{"compound": "α-Sn", "space_group": "Fd-3m", "system": "+1% biaxial strain in the (111) plane, other dimensions held", "method": "r2SCAN", "DOS within ~0.2 eV of E_F [states/eV per atom]": 0.024}
{"compound": "VMo₃P₄", "space_group": "Pmm2", "system": "+1% uniaxial strain along [001]", "method": "LAK", "DOS within ~0.2 eV of E_F [states/eV per atom]": 0.522}
{"compound": "Pb₂ZrNbO₆", "space_group": "P4/mmm", "method": "PBEsol", "DOS within ~0.2 eV of E_F [states/eV per atom]": 0.410}
{"compound": "TiTa₂NbC₄", "space_group": "Cmmm", "system": "+1.6% biaxial strain in the (001) plane", "method": "r2SCAN", "DOS within ~0.2 eV of E_F [states/eV per atom]": 0.305}
{"compound": "SrSnTi₂Se₆", "space_group": "P4/mmm", "method": "PBE", "remark": "doubtful", "DOS within ~0.2 eV of E_F [states/eV per atom]": 0.372}
{"compound": "NbMoRu3Co3", "space_group": "Pm", "method": "PBE", "DOS within ~0.2 eV of E_F [states/eV per atom]": 0.909}
{"compound": "Ru₂SbS", "space_group": "Pmm2", "method": "LDA", "DOS within ~0.2 eV of E_F [states/eV per atom]": 0.538, "avg. Fermi velocity v_F [10⁵ m/s]": 3.592}
{"compound": "Cu₃Sn", "space_group": "P6₃/mmc", "system": "-1.5% uniaxial strain along [1-100]", "method": "LDA", "remark": "doubtful", "DOS within ~0.2 eV of E_F [states/eV per atom]": 0.284}
{"compound": "MnRuAs", "space_group": "P6̄2m", "method": "PBE", "DOS within ~0.2 eV of E_F [states/eV per atom]": 0.412, "near-E_F spin polarization [%]": -39.86, "highest spin magnetic moment among all atomic sites [μB]": 4.010}
{"compound": "Sr₂ZrRuO₆", "space_group": "P4/mmm", "method": "LDA", "DOS within ~0.2 eV of E_F [states/eV per atom]": 0.481, "highest spin magnetic moment among all atomic sites [μB]": 0.001}
{"compound": "bismuth-IV", "method": "PBE", "DOS within ~0.2 eV of E_F [states/eV per atom]": 0.557}
{"compound": "YReOs₂Si₂", "space_group": "Cmmm", "system": "at 1.5 GPa", "method": "PBE", "DOS within ~0.2 eV of E_F [states/eV per atom]": 0.711}
{"compound": "rubidium hexabromoantimonate(IV)", "space_group": "Fm3̄m", "method": "RPBE", "DOS within ~0.2 eV of E_F [states/eV per atom]": 0.332}
{"compound": "GePbCSn", "space_group": "R3m", "method": "rev-vdW-DF2", "DOS within ~0.2 eV of E_F [states/eV per atom]": 0.212, "avg. Fermi velocity v_F [10⁵ m/s]": 4.956}
{"compound": "Mn₃AlC", "space_group": "Pm3̄m", "method": "r2SCAN", "DOS within ~0.2 eV of E_F [states/eV per atom]": 0.540, "near-E_F spin polarization [%]": -35.81, "highest spin magnetic moment among all atomic sites [μB]": 3.229, "experimental value": "ordered moment 1.25 μB (perovskite type, for Mn)"}
{"compound": "sodium silicide", "space_group": "Fm3̄m", "method": "vdW-DF-cx", "DOS within ~0.2 eV of E_F [states/eV per atom]": 0.760, "avg. Fermi velocity v_F [10⁵ m/s]": 6.333, "energy relative to the C2/c phase [meV per atom]": 891.5}